Computed values

DFT-PBE run on Sn2Ge2HfSi3O16 in Pmm2, orthorhombic (remark: doubtful: it includes the strain energy of another functional's geometry) finished: formation energy from the elements = -1.99 eV atom⁻¹
r²SCAN+D3(BJ) run on Pb3SnGe2P6 in P31m, trigonal finished: formation energy from the elements = 0.06 eV atom⁻¹
PET-OMAD-S (machine-learned potential) run on In2GaAlN4 in Pm, monoclinic finished: formation energy from the elements = -0.50 eV atom⁻¹
SevenNet-0 (machine-learned potential) run on Hf2CO in R-3m, rhombohedral finished: formation energy from the elements = -1.79 eV atom⁻¹
vdW-DF-cx run on Ge2SSe in P21/m finished: formation energy from the elements = -0.36 eV atom⁻¹
PET-OMat-S (machine-learned potential) run on In3Ga3As2P3Sb in Pm, monoclinic finished: formation energy from the elements = -0.23 eV atom⁻¹
DFT-r2SCAN run on Hf2Zr2CN3 in Cmmm, orthorhombic finished: formation energy from the elements = -1.76 eV atom⁻¹
rVV10 run on MoPtS3Se in Pm, monoclinic, free-standing 2D crystal, 1 layer finished: formation energy from the elements = -0.35 eV atom⁻¹
DFT (LDA) run on Si3C2Ge in Imm2, orthorhombic (remark: doubtful: it includes the strain energy of another functional's geometry) finished: formation energy from the elements = 0.14 eV atom⁻¹
MACE-MPA-0 (machine-learned potential) run on KNa2AuO2 in Pnnm, orthorhombic finished: formation energy from the elements = -1.19 eV atom⁻¹
DFT-PBEsol run on PtSeTe in P3m1, trigonal finished: formation energy from the elements = -0.41 eV atom⁻¹
DFT-r2SCAN run on SiC in Pm, monoclinic (remark: doubtful: it includes the strain energy of another functional's geometry) finished: formation energy from the elements = 0.43 eV atom⁻¹ [expt.: SiC (cubic, beta, F-43m): formation enthalpy = -65.3 kJ/mol (298.15 K)]